Calculated properties

Calculations on the (110) surface of TiMo3 in Fm-3m (4.4 Å film) with HSE06 (remark: doubtful) yield a density of states within about 0.2 eV of the Fermi level of 0.804 states/eV per atom.
Calculations on a (10-10) slab of Ti3Nb3GeSi2 (about 12 Å thick (on the ordered crystal's own axes)) with HSE06 yield a work function of 4.17 eV.
Calculations on Ta2VFe in #225 with PBEsol (remark: without LO-TO splitting) yield a top optical phonon of 278 cm-1.
With r2SCAN, we obtain for Ge replacing Ga (Ge(Ga)) (next to 2 N) in Ga3NAs2 in #20 (1 in 12) a lattice constant a of 5.335 Å, a lattice constant b of 15.54 Å, a lattice constant c of 5.312 Å, a mean distance from the doped site to its 2 nearest neighbours of 2.038 Å and a change in volume per atom of 1.136 %.
With rev-vdW-DF2, we obtain for Au3InGaSb(001) surface in #11 (8.1 Å film) a work function of 4.44 eV.
With r2SCAN, we obtain for V4Rh5 in #139 a density of states within about 0.2 eV of the Fermi level of 1.150 states/eV per atom.
Calculations on Ru replacing Nb (Ru(Nb)) in barium metaniobate (BaNb2O6) in #55 (1 in 8) with r2SCAN yield a net spin moment of the cell of 3 μB and a largest spin moment on one atom of 1.657 μB.
Calculations on Bi replacing Zr (Bi(Zr)) in ordered Hf0.75Zr0.25S1.75Te0.25 in #156 (1 in 4) with r2SCAN-L yield a density of states within about 0.4 eV of the Fermi level of 0.134 states/eV per atom.